{"compound": "orthorhombic CaMg2MnSe4", "space_group": "Fmmm, #69", "system": "neutral vacant calcium site, relative to the pure elements, supercell of 32 atoms", "method": "MS0", "remark": "doubtful: it includes the strain energy of another functional's geometry", "energy of formation [eV]": 4.2}
{"compound": "monoclinic PdGeS3", "space_group": "C2/m, #12", "method": "HSE06", "calculated widest band gap in the vicinity of the Fermi level [eV]": 2.220, "calculated E_LUMO − E_HOMO [eV]": 2.220}